## H as an interstitial at the interface of TiN(111) on Si(111), 1.95×10¹⁴ per cm²
r2SCAN results
remark: another sort of site lies lower; an idealized interface; this method failed its lab check
change in n-type Schottky barrier height (doped − undoped): 0.08 eV

## TiN (001)–Ta₂C (0001) interface
r2SCAN+rVV10 results
work of separation: 2.98 J/m2
min(W_sep, 2γ_metal): 2.98 J/m2
contact angle θ: 48 deg
interfacial distance: 2.21 angstrom

## In₀.₇₅Ga₀.₂₅As₀.₂₅Sb₀.₇₅–In₀.₁₈₇₅Al₀.₃₁₂₅Ga₀.₅Sb heterointerface on a (001) InAs substrate
HSE06 with spin–orbit coupling results
conduction band discontinuity ΔEc (positive if higher in the second layer): 0.699 eV
valence band discontinuity ΔEv (positive if higher in the first layer): 0.113 eV
computed energy gap of the first layer: 0.110 eV
computed energy gap of the second layer: 0.923 eV

## hexagonal GaN (112̄0)/cubic CoAl₂O₄ (111) junction
r2SCAN+rVV10 results
work of separation: 1.70 J/m2
shortest film–substrate distance: 1.82 angstrom
interface dipole barrier: -1.37 eV

## YSb/InP (001) interface
r2SCAN with HSE06 band edges results
remark: this method failed a lab check: a barrier's change between two contacts on one III–V crystal; this method failed a lab check: a barrier's change between two nitrides or other such compounds on Si or Ge
electron Schottky barrier: -0.11 eV
hole Schottky barrier: 1.45 eV

## P63/mmc Ti(10-10) on P4/nmm AcOCl(001)
r2SCAN+rVV10 results
shortest film–substrate distance: 2.56 angstrom
interface dipole barrier: 1.01 eV

## cubic VRh₃ (110)/cubic HoNiSb (110) junction
r2SCAN+rVV10 results
remark: this method failed a lab check: work of separation
work of separation: 3.59 J/m2

## crystalline MoNbC₂ gate electrode on amorphous HfO₂, with 4.5 O/nm² at the interface
r2SCAN with HSE06 band edges results
remark: a learned potential made the glass; doubtful
hole Schottky barrier: 3.728 eV

## I-42d AgAlS2(110) on I-42d ZnGeP2(110), fit 2
r2SCAN+rVV10 results
remark: this method missed its lab check
valence band discontinuity ΔEv (positive if higher in the film): -0.92 eV
conduction band discontinuity ΔEc (positive if higher in the film): 0.20 eV

## amorphous BTaO₄ gate dielectric on GaN
r2SCAN with hybrid band edges results
remark: a learned potential made the glass; this method failed a lab check: barrier for electrons
conduction band discontinuity ΔEc (positive if higher in the insulator): 1.706 eV

## Pt₂Si/AlN (101̄0) interface
r2SCAN results
interfacial energy per unit area (γ_int): 1.88 J/m2

## two-layer TaSe₂Cl₂
r2SCAN+rVV10 results
layer-breathing force constant per unit area (Kz): 43.6 GPa/nm
in-plane interlayer spring constant per unit area (k∥): 12.2 GPa/nm
interlayer gap between outermost atomic planes: 2.230 angstrom